Calculated properties

ordered Mg0.5Cd0.5B2 in Cm | PET-MAD-S 1.6 (machine-learned potential) | K_0 149 GPa
Mg2Au3Ag4 in C2/m | SevenNet-0 (machine-learned potential) | K_0 88 GPa
LiLa2AuO2S2 in P-4m2 | PBEsol+D3 | K_0 83 GPa
VAg4 in C2/m | PET-OMat-S (machine-learned potential) | K_0 85 GPa
Nb3Mn2Ag in P4/mmm | r2SCAN | K_0 182 GPa
trirutile zinc tantalate | PBEsol | K_0 201 GPa
NbRu5Al4 in P4/mmm | PET-OMat-S (machine-learned potential) | K_0 200 GPa
ScV2Ga4 in I4/mmm | HSEsol | K_0 143 GPa
Ga4Te2SeS in R3m | rVV10 | K_0 30 GPa
Fe3Pt in P2/m | PET-OMat-S (machine-learned potential) | K_0 168 GPa
Na2InBiBr6 in R3 | r2SCAN | K_0 17 GPa
Ba6TiO8 in Fm-3m | HSE06 | K_0 83 GPa
Ga3Al2N4As in Cm | SevenNet-0 (machine-learned potential) | K_0 121 GPa
SrCoCuZn in R3m | PET-OMat-S (machine-learned potential) (remark: doubtful: the cell is unstable against strain in DFT) | K_0 55 GPa
KTiTe2 in R3m | r2SCAN | K_0 33 GPa
TaV4Mo in Cmmm | PBEsol | K_0 210 GPa